According to DFT (r2SCAN), Zn5Se4Te (#156) has a CBM effective mass of 0.13 m_0.
According to v2-sregTM, SrS (Pm-3m) (at 4.5 GPa) has a CBM effective mass of 0.34 m_0.
At the r2SCAN+D4 level, C5H8N4O4 (#9) shows a CBM effective mass of 4.08 m_0.
At the DFT (PBEsol) level, PbMg2Se2Te (#36) (keeping the Mg2CdSe2Te lattice) shows a CBM effective mass of 0.49 m_0.